We ran PET-OMAD-S (machine-learned potential) on the neutral point defect Bi$_{\mathrm{Se}}$ (site 1 of 2) in Sc$_4$BiSe$_3$ (Pmmm) (32-atom cell, from the pure elements) and found that its E$_{form}$ is 2.36 eV.
We ran DFT-PBEsol on a neutral P vacancy (site 4 of 5) in In3Ga3P5As (P3m1) (36-atom cell, from the pure elements) and found that its E$_{form}$ is 2.34 eV.
When the neutral point defect V$_{\mathrm{Sb}}$ (site 1 of 4) in GaAl$_3$Sb$_4$ (P3m1) (32-atom cell, from the pure elements) is calculated with vdW-DF2 (remark: doubtful: it includes the strain energy of another functional's geometry), the E$_{form}$ is 2.25 eV.
We ran DFT-PBEsol on the neutral point defect Au$_{\mathrm{i}}$ in Ba$_2$Au$_3$Zn$_4$Ge (P$\bar{4}$m2) (30-atom cell, from the pure elements) and found that its E$_{form}$ is 0.93 eV.
We ran WC on a neutral O vacancy (next to 1 Cu and 1 Ru) in Ba3RuCu2O9 (P-3m1) (30-atom cell, from the pure elements) (remark: doubtful: it includes the strain energy of another functional's geometry) and found that its E$_{form}$ is 1.66 eV.
We ran OFR2 on the neutral point defect Cu$_{\mathrm{Sb}}$ in Cu$_3$SbTe$_4$ (I$\bar{4}$2m) (40-atom cell, from the pure elements) (remark: doubtful: it includes the strain energy of another functional's geometry) and found that its E$_{form}$ is 0.37 eV.
When a neutral Co-on-Ti antisite (11-fold site) in Ti6CoS2 (P31m) (27-atom cell, from the pure elements) is calculated with SOGGA (remark: doubtful: it includes the strain energy of another functional's geometry), the E$_{form}$ is 1.57 eV.
We ran DFT-PBEsol on the neutral point defect V$_{\mathrm{Na}}$ in NaLiPo (P4/nmm) (24-atom cell, from the pure elements) and found that its E$_{form}$ is 2.12 eV.
When the neutral point defect V$_{\mathrm{Ga}}$ in Ba$_4$Ag$_2$Ga (R$\bar{3}$m) (28-atom cell, from the pure elements) is calculated with rev-vdW-DF2 (remark: doubtful: it includes the strain energy of another functional's geometry), the E$_{form}$ is 0.90 eV.
When the neutral point defect Si$_{\mathrm{Hf}}$ in HfSiC$_2$ (Pmc2$_1$) (32-atom cell, from the pure elements) is calculated with optB88-vdW (remark: doubtful: it includes the strain energy of another functional's geometry), the E$_{form}$ is 1.03 eV.
When the neutral point defect V$_{\mathrm{Sc}}$ in ScNbSi (P4/nmm) (24-atom cell, from the pure elements) is calculated with PET-MAD-S 1.6 (machine-learned potential), the E$_{form}$ is 3.45 eV.
We ran DFT-PBEsol on a neutral Si vacancy (next to 8 Nb and 2 Si) in Nb6Si5 (C2/c) (44-atom cell, Si-rich) and found that its E$_{form}$ is 3.03 eV.
We ran PET-OMat-S (machine-learned potential) on the neutral point defect V$_{\mathrm{Ta}}$ (next to 5 Si, 4 Ta and 6 Ti) in Ti$_5$Ta$_5$Si$_6$ (Amm2) (32-atom cell, from the pure elements) and found that its E$_{form}$ is 3.20 eV.
When a neutral Pb vacancy in MgPb2SnS4 (P-1) (32-atom cell, from the pure elements) is calculated with LAK (remark: doubtful: it includes the strain energy of another functional's geometry), the E$_{form}$ is 0.77 eV.
We ran PET-OMat-S (machine-learned potential) on a neutral Au interstitial in Au5Cu3Sn8 (P3m1) (48-atom cell, from the pure elements) and found that its E$_{form}$ is -0.05 eV.
When the neutral point defect V$_{\mathrm{Hf}}$ (site 1 of 4) in Hf$_7$C$_3$ (R$\bar{3}$m) (30-atom cell, Hf-rich) is calculated with optB88-vdW (remark: doubtful: it includes the strain energy of another functional's geometry), the E$_{form}$ is 2.99 eV.
When the neutral point defect Mo$_{\mathrm{Hf}}$ in HfTiMo$_2$N$_2$ (Pm) (24-atom cell, from the pure elements) is calculated with SCAN (remark: doubtful: it includes the strain energy of another functional's geometry), the E$_{form}$ is 1.92 eV.
When a neutral Cu interstitial in RaCuB2O5 (C2) (27-atom cell, from the pure elements) is calculated with r2SCAN+rVV10, the E$_{form}$ is 1.73 eV.
We ran DFT-r2SCAN on the neutral point defect O$_{\mathrm{i}}$ in ZrPd$_{14}$Au (P4/mmm) (32-atom cell, from the pure elements) and found that its E$_{form}$ is 0.11 eV.
When the neutral point defect V$_{\mathrm{As}}$ in Ga$_4$AsBi$_3$ (P$\bar{4}$3m) (32-atom cell, from the pure elements) is calculated with DFT-PBEsol, the E$_{form}$ is 2.13 eV.
We ran BLYP on a neutral Np vacancy in NpB6 (P4/mmm) (28-atom cell, B-rich) and found that its E$_{form}$ is -0.43 eV.
We ran DFT-PBEsol on the neutral point defect V$_{\mathrm{Au}}$ in AuAg$_3$ (C2/m) (36-atom cell, Ag-rich) and found that its E$_{form}$ is 0.98 eV.
We ran DFT-r2SCAN on the neutral point defect Rh$_{\mathrm{Pt}}$ (site 2 of 2) in MnRhPt$_6$ (I4/mmm) (32-atom cell, from the pure elements) and found that its E$_{form}$ is 0.14 eV.
When a neutral Mn vacancy in MnO2 (Pnnm) (24-atom cell, O-rich) is calculated with DFT-PBEsol, the E$_{form}$ is 2.03 eV.